Task: estimate the r2SCAN+rVV10 result for the 119Sn Mössbauer spectrum of Li2SnSe3 [Cc].
Answer: tin isomer shift referenced to SnO2 or CaSnO3 1.56 mm/s, tin quadrupole splitting Δ 1.15 mm/s, EFG tensor eigenvalue Vzz for Sn -13.0 ×10²¹ V/m² and EFG asymmetry parameter η at the Sn site 0.63

Task: estimate the r²SCAN result for the 119Sn Mössbauer spectrum of Na2NpSnO6 [P21/c].
Answer: tin isomer shift referenced to SnO2 or CaSnO3 0.10 mm/s, tin quadrupole splitting Δ -0.11 mm/s, EFG tensor eigenvalue Vzz for Sn 1.22 ×10²¹ V/m² and EFG asymmetry parameter η at the Sn site 0.92

Task: estimate the r²SCAN result for the 119Sn Mössbauer spectrum of ScNiSn2 [Cmcm].
Answer: tin isomer shift referenced to SnO2 or CaSnO3 1.89 mm/s, tin quadrupole splitting Δ -1.38 mm/s, EFG tensor eigenvalue Vzz for Sn 15.8 ×10²¹ V/m² and EFG asymmetry parameter η at the Sn site 0.57

Task: estimate the r²SCAN result for the 119Sn Mössbauer spectrum of SrNi2Sn [P63/mmc].
Answer: tin isomer shift referenced to SnO2 or CaSnO3 1.54 mm/s, tin quadrupole splitting Δ -1.79 mm/s, EFG tensor eigenvalue Vzz for Sn 21.7 ×10²¹ V/m² and EFG asymmetry parameter η at the Sn site 0.00

Q: What does r²SCAN give for the 119Sn Mössbauer spectrum of Ir3Sn2Ge2 [C2/m]?
A: The tin isomer shift referenced to SnO2 or CaSnO3 is 1.79 mm/s, the tin quadrupole splitting Δ is -1.39 mm/s, the EFG tensor eigenvalue Vzz for Sn is 15.6 ×10²¹ V/m² and the EFG asymmetry parameter η at the Sn site is 0.68.

Q: What does r²SCAN give for recoil-free γ-ray resonance absorption by tin-119 in intermetallic Sc2Fe3Sn [P6_3/mmc]?
A: The tin isomer shift referenced to SnO2 or CaSnO3 is 1.52 mm/s, the tin quadrupole splitting Δ is 0.46 mm/s, the EFG tensor eigenvalue Vzz for Sn is -5.57 ×10²¹ V/m² and the EFG asymmetry parameter η at the Sn site is 0.00.

Q: What does r²SCAN give for the 119Sn Mössbauer spectrum of Ta3Sn [P4/mmm]?
A: The tin isomer shift referenced to SnO2 or CaSnO3 is 1.28 mm/s, the tin quadrupole splitting Δ is 0.01 mm/s, the EFG tensor eigenvalue Vzz for Sn is -0.165 ×10²¹ V/m² and the EFG asymmetry parameter η at the Sn site is 0.00.

Q: What does r²SCAN give for recoil-free γ-ray resonance absorption by tin-119 in intermetallic Y3Rh2Sn3 [P-62m]?
A: The tin isomer shift referenced to SnO2 or CaSnO3 is 1.97 mm/s, the tin quadrupole splitting Δ is 1.30 mm/s, the EFG tensor eigenvalue Vzz for Sn is -15.6 ×10²¹ V/m² and the EFG asymmetry parameter η at the Sn site is 0.08.

Task: estimate the r2SCAN+rVV10 result for recoil-free γ-ray resonance absorption by tin-119 in calcium lead tin telluride (Ca2Pb3SnTe6) [C2/m].
Answer: tin isomer shift referenced to SnO2 or CaSnO3 3.61 mm/s, tin quadrupole splitting Δ -0.08 mm/s, EFG tensor eigenvalue Vzz for Sn 0.94 ×10²¹ V/m² and EFG asymmetry parameter η at the Sn site 0.21

Task: estimate the r²SCAN result for recoil-free γ-ray resonance absorption by tin-119 in intermetallic Mg3Pd4Sn2 [P-3m1].
Answer: tin isomer shift referenced to SnO2 or CaSnO3 1.56 mm/s, tin quadrupole splitting Δ -0.21 mm/s, EFG tensor eigenvalue Vzz for Sn 2.50 ×10²¹ V/m² and EFG asymmetry parameter η at the Sn site 0.00

Task: estimate the r²SCAN result for recoil-free γ-ray resonance absorption by tin-119 in zinc cobalt tin fluoride (ZnCoSnF6) [P312].
Answer: tin isomer shift referenced to SnO2 or CaSnO3 4.59 mm/s, tin quadrupole splitting Δ 0.15 mm/s, EFG tensor eigenvalue Vzz for Sn -1.77 ×10²¹ V/m² and EFG asymmetry parameter η at the Sn site 0.00

Q: What does r2SCAN+rVV10 give for the 119Sn Mössbauer spectrum of TiSnS4 [P2/m]?
A: The tin isomer shift referenced to SnO2 or CaSnO3 is 1.10 mm/s, the tin quadrupole splitting Δ is -0.50 mm/s, the EFG tensor eigenvalue Vzz for Sn is 6.05 ×10²¹ V/m² and the EFG asymmetry parameter η at the Sn site is 0.08.

Q: What does r²SCAN give for recoil-free γ-ray resonance absorption by tin-119 in intermetallic Au7Ga3Sn [C2/m]?
A: The tin isomer shift referenced to SnO2 or CaSnO3 is 2.77 mm/s, the tin quadrupole splitting Δ is 2.02 mm/s, the EFG tensor eigenvalue Vzz for Sn is -22.8 ×10²¹ V/m² and the EFG asymmetry parameter η at the Sn site is 0.64.

Task: estimate the r²SCAN result for recoil-free γ-ray resonance absorption by tin-119 in Cu2ZnSnS4 (CZTS) [I-4].
Answer: tin isomer shift referenced to SnO2 or CaSnO3 1.63 mm/s, tin quadrupole splitting Δ 0.05 mm/s, EFG tensor eigenvalue Vzz for Sn -0.64 ×10²¹ V/m² and EFG asymmetry parameter η at the Sn site 0.00

Task: estimate the r²SCAN result for recoil-free γ-ray resonance absorption by tin-119 in intermetallic SrMgNi8Sn4 [I422].
Answer: tin isomer shift referenced to SnO2 or CaSnO3 1.49 mm/s, tin quadrupole splitting Δ -1.12 mm/s, EFG tensor eigenvalue Vzz for Sn 12.9 ×10²¹ V/m² and EFG asymmetry parameter η at the Sn site 0.57

Q: What does r2SCAN+rVV10 give for the 119Sn Mössbauer spectrum of Tl2CdSnBr6 [R3]?
A: The tin isomer shift referenced to SnO2 or CaSnO3 is 4.17 mm/s, the tin quadrupole splitting Δ is -0.12 mm/s, the EFG tensor eigenvalue Vzz for Sn is 1.40 ×10²¹ V/m² and the EFG asymmetry parameter η at the Sn site is 0.00.

Q: What does r2SCAN+rVV10 give for recoil-free γ-ray resonance absorption by tin-119 in strontium magnesium tin chloride (SrMgSnCl6) [P4_2nm]?
A: The tin isomer shift referenced to SnO2 or CaSnO3 is 4.40 mm/s, the tin quadrupole splitting Δ is 0.15 mm/s, the EFG tensor eigenvalue Vzz for Sn is -1.71 ×10²¹ V/m² and the EFG asymmetry parameter η at the Sn site is 0.66.

Task: estimate the r²SCAN result for recoil-free γ-ray resonance absorption by tin-119 in magnesium rhodium tin phosphide (Mg2Rh5SnP2) [P4/mbm].
Answer: tin isomer shift referenced to SnO2 or CaSnO3 1.45 mm/s, tin quadrupole splitting Δ -0.08 mm/s, EFG tensor eigenvalue Vzz for Sn 1.00 ×10²¹ V/m² and EFG asymmetry parameter η at the Sn site 0.00

Q: What does r²SCAN give for recoil-free γ-ray resonance absorption by tin-119 in intermetallic CaCuZnSn2 [I-4m2]?
A: The tin isomer shift referenced to SnO2 or CaSnO3 is 1.80 mm/s, the tin quadrupole splitting Δ is -0.68 mm/s, the EFG tensor eigenvalue Vzz for Sn is 8.18 ×10²¹ V/m² and the EFG asymmetry parameter η at the Sn site is 0.23.

Q: What does r²SCAN give for the 119Sn Mössbauer spectrum of MgInSn4 [C2/m]?
A: The tin isomer shift referenced to SnO2 or CaSnO3 is 2.51 mm/s, the tin quadrupole splitting Δ is 0.55 mm/s, the EFG tensor eigenvalue Vzz for Sn is -6.50 ×10²¹ V/m² and the EFG asymmetry parameter η at the Sn site is 0.42.

Task: estimate the r2SCAN+rVV10 result for recoil-free γ-ray resonance absorption by tin-119 in Cd2Sn2Sb3As [C2].
Answer: tin isomer shift referenced to SnO2 or CaSnO3 1.94 mm/s, tin quadrupole splitting Δ 0.15 mm/s, EFG tensor eigenvalue Vzz for Sn -1.62 ×10²¹ V/m² and EFG asymmetry parameter η at the Sn site 0.82

Task: estimate the r²SCAN result for recoil-free γ-ray resonance absorption by tin-119 in intermetallic Y2Zn3Sn [Pmm2].
Answer: tin isomer shift referenced to SnO2 or CaSnO3 1.76 mm/s, tin quadrupole splitting Δ -0.82 mm/s, EFG tensor eigenvalue Vzz for Sn 9.84 ×10²¹ V/m² and EFG asymmetry parameter η at the Sn site 0.04

Q: What does r²SCAN give for recoil-free γ-ray resonance absorption by tin-119 in copper tin sulfide (Cu4SnS4) [Pnma]?
A: The tin isomer shift referenced to SnO2 or CaSnO3 is 1.85 mm/s, the tin quadrupole splitting Δ is 0.14 mm/s, the EFG tensor eigenvalue Vzz for Sn is -1.71 ×10²¹ V/m² and the EFG asymmetry parameter η at the Sn site is 0.23.

Task: estimate the r²SCAN result for recoil-free γ-ray resonance absorption by tin-119 in lithium lead tin oxide (Li4PbSnO6) [C2].
Answer: tin isomer shift referenced to SnO2 or CaSnO3 0.25 mm/s, tin quadrupole splitting Δ -0.15 mm/s, EFG tensor eigenvalue Vzz for Sn 1.62 ×10²¹ V/m² and EFG asymmetry parameter η at the Sn site 0.88

Task: estimate the r²SCAN result for recoil-free γ-ray resonance absorption by tin-119 in intermetallic YTiSn [P4/nmm].
Answer: tin isomer shift referenced to SnO2 or CaSnO3 1.70 mm/s, tin quadrupole splitting Δ -0.14 mm/s, EFG tensor eigenvalue Vzz for Sn 1.65 ×10²¹ V/m² and EFG asymmetry parameter η at the Sn site 0.00

Q: What does r²SCAN give for recoil-free γ-ray resonance absorption by tin-119 in intermetallic Sr5In2Al3Sn [P-6m2]?
A: The tin isomer shift referenced to SnO2 or CaSnO3 is 1.95 mm/s, the tin quadrupole splitting Δ is -0.31 mm/s, the EFG tensor eigenvalue Vzz for Sn is 3.75 ×10²¹ V/m² and the EFG asymmetry parameter η at the Sn site is 0.00.

Task: estimate the r²SCAN result for recoil-free γ-ray resonance absorption by tin-119 in intermetallic CrAuSn4 [P4/mcc].
Answer: tin isomer shift referenced to SnO2 or CaSnO3 2.40 mm/s, tin quadrupole splitting Δ 1.04 mm/s, EFG tensor eigenvalue Vzz for Sn -12.5 ×10²¹ V/m² and EFG asymmetry parameter η at the Sn site 0.12

Task: estimate the r2SCAN+rVV10 result for recoil-free γ-ray resonance absorption by tin-119 in KSnCl3 (potassium trichlorostannate) [R3c].
Answer: tin isomer shift referenced to SnO2 or CaSnO3 3.74 mm/s, tin quadrupole splitting Δ 1.06 mm/s, EFG tensor eigenvalue Vzz for Sn -12.7 ×10²¹ V/m² and EFG asymmetry parameter η at the Sn site 0.00

Task: estimate the r²SCAN result for recoil-free γ-ray resonance absorption by tin-119 in calcium palladium tin oxide (Ca2PdSnO6) [P2_1/c].
Answer: tin isomer shift referenced to SnO2 or CaSnO3 0.20 mm/s, tin quadrupole splitting Δ 0.18 mm/s, EFG tensor eigenvalue Vzz for Sn -2.13 ×10²¹ V/m² and EFG asymmetry parameter η at the Sn site 0.31

Task: estimate the r²SCAN result for recoil-free γ-ray resonance absorption by tin-119 in intermetallic Ga5Sn2 [C2/m].
Answer: tin isomer shift referenced to SnO2 or CaSnO3 2.68 mm/s, tin quadrupole splitting Δ -0.54 mm/s, EFG tensor eigenvalue Vzz for Sn 6.56 ×10²¹ V/m² and EFG asymmetry parameter η at the Sn site 0.05

Task: estimate the r²SCAN result for recoil-free γ-ray resonance absorption by tin-119 in intermetallic Ca8PtSn2 [C2/m].
Answer: tin isomer shift referenced to SnO2 or CaSnO3 1.82 mm/s, tin quadrupole splitting Δ -0.56 mm/s, EFG tensor eigenvalue Vzz for Sn 5.93 ×10²¹ V/m² and EFG asymmetry parameter η at the Sn site 0.91

Q: What does r²SCAN give for the 119Sn Mössbauer spectrum of Nb2PdSn [Immm]?
A: The tin isomer shift referenced to SnO2 or CaSnO3 is 1.44 mm/s, the tin quadrupole splitting Δ is 1.04 mm/s, the EFG tensor eigenvalue Vzz for Sn is -12.5 ×10²¹ V/m² and the EFG asymmetry parameter η at the Sn site is 0.19.